Simulation summary

We ran ωB97M-V/C-PCM//B3LYP-D4 on the aqueous cleavage of the Hf-N bond of Hf(NH2)3-NHHf(NH2)3 (a cluster model of a nitrogen-rich nitride of Hf) by HF with H3O⁺ (3 further explicit waters, etchant at 1 mol/L, its parts already together, a path on which the metal first binds the new group) (remark: this method missed its lab check; the change with temperature is unreliable; the metal has fewer neighbors than in many solids, so may react far more easily than its film; the metal may hold too few waters; ωB97M-V's barriers on metals are below measured ones; forms with a further bridge, which can be much lower, were left out) and found that its log10 of the Eyring rate constant per bond (s⁻¹) at 80 °C and 1 M preassociated etchant is 7.4.